compound & space group & theory & result \\
\hline
InMoO$_6$ & P2$_1$/m & r2SCAN+rVV10 & density 4.33 g/cm³; energy above competing phases 51 meV/atom; cohesive energy 4.82 eV/atom \\
Mn$_4$AlSnGe & P4mm & DFT-r2SCAN & density 6.60 g/cm³; energy above competing phases 72 meV/atom; cohesive energy 3.49 eV/atom; states at Fermi level 0.47 per eV per atom \\
Sb$_2$O$_2$(C$_2$O$_4$) & C2/m & r2SCAN+U+rVV10 & density 4.13 g/cm³ \\
PNO$_5$ & P2$_1$ & r2SCAN+rVV10 & density 2.53 g/cm³; energy above competing phases 17 meV/atom; cohesive energy 4.40 eV/atom \\